[r²SCAN+rVV10] Ge1 N4 Si1 Sn1 in P2_1/m, B substituting for Ge (B_{Ge}), 25% B: total magnetization of the cell = 1 μB, highest spin moment of any atom = 0.329 μB
[DFT (PBE)] scheelite-type yttrium orthovanadate, (001) surface plane, 11.3 Å film: electron affinity χ = 4.61 eV
[DFT (PBEsol)] HfWO4 (hafnium tungsten oxide) in P2_1: a = 5.027 angstrom, unit-cell edge length b = 4.996 angstrom, c = 5.263 angstrom, mass density = 10.97 g cm⁻³, average nearest-neighbour interatomic distance = 2.047 angstrom, cell angle beta (conventional cell) = 102.4 °
[DFT (PBE)] disilicon carbide in Imm2: a = 3.231 angstrom, unit-cell edge length b = 10.14 angstrom, c = 4.807 angstrom
[r²SCAN+D3(BJ)] Ga3 S1 Te2 in C2/m: directionally averaged hole effective mass (harmonic mean) = 0.490 mₑ
[SevenNet-l3i5 (machine-learned potential)] WTeS in C2/m, sheet, 1 layer (remark: doubtful: it includes the strain energy of another functional's geometry): formation enthalpy = -0.42 eV per atom
[DFT (PBEsol)] Ge3 N8 Si3 in Pm, Bi substituting for Ge (Bi_{Ge}) (site 2 of 3), 1 in 6: a = 7.997 angstrom, unit-cell edge length b = 3.040 angstrom, c = 7.820 angstrom, avg. dopant–NN distance (4 neighbors) = 2.129 angstrom, change in average atomic volume = 3.350 %
[optB88-vdW] NbSnS4 in C2/m, sheet, 1 layer: average DOS within approximately ±0.2 eV of the Fermi level = 0.458 states/eV per atom
[HSE06@PBE] 3R-MoS2 in R3m, sheet, 2 layers: calculated band gap = 1.74 eV
[DFT (r2SCAN)] C8 Nb1 Si4 Ta3 in P3m1: average DOS within approximately ±0.4 eV of the Fermi level = 0.219 states/eV per atom
[PW91] Co2NiSi6 (cobalt nickel silicide) in P-3m1, neutral Si antisite on the Ni site (Si_{Ni}), 36-atom cell, from the pure elements (remark: doubtful: it includes the strain energy of another functional's geometry): ΔEf = 3.10 eV
[DFT-LDA] Na-Au compound Na2Au in I4/mcm, (100) surface plane, 11.1 Å film (remark: doubtful: it includes the strain energy of another functional's geometry): surface energy γ = 0.48 J/m^2
[PW91] HfZrNbN3 (hafnium zirconium niobium nitride) in I4mm, (110) surface plane, 4.5 Å film (remark: doubtful: it includes the strain energy of another functional's geometry): surface energy γ = 1.32 J/m^2
[DFT-LDA] 2H-molybdenum ditelluride, neutral Mo vacancy (V_{Mo}), under +1% of biaxial strain in the (0001) plane, 24-atom cell, Mo-rich (remark: doubtful: it includes the strain energy of another functional's geometry): ΔEf = 2.97 eV
[DFT (PBEsol)] Chevrel-phase Mo6TlSe8, Br substituting for Se (Br_{Se}) (3-fold site), 1 in 16: ΔE_sub = -0.25 eV
[DFT (PBEsol)] O4 Si1 Sn1 in P321: formation enthalpy = -2.02 eV per atom